First-principles data

Task: estimate the r2SCAN on HSE06 geometries result for the (Be_Al–Ca_Al) defect complex in 2H-AlN (charge -1, spin 1/2, about C1 symmetry, nucleus: Al with 4 N at 1.86 to 1.90 Å, 1.9 Å from the atom with the most spin) (remark: the isotropic part lacks core polarization).
Answer: isotropic ²⁷Al hyperfine coupling a -27.5 MHz and axial ²⁷Al hyperfine coupling b (A∥ = a + 2b) 0.52 MHz

Task: estimate the HSE06 hybrid DFT result for the (Hf_Al–La_Al) defect complex in alpha-Al2O3 (charge 0, spin 1/2, about C3 symmetry, nucleus: Al with 6 O at 1.84 to 2.01 Å, 3.57 Å from the atom with the most spin, mean of 3 alike) (remark: the isotropic part lacks core polarization).
Answer: isotropic ²⁷Al hyperfine coupling a 2.92 MHz and axial ²⁷Al hyperfine coupling b (A∥ = a + 2b) 0.48 MHz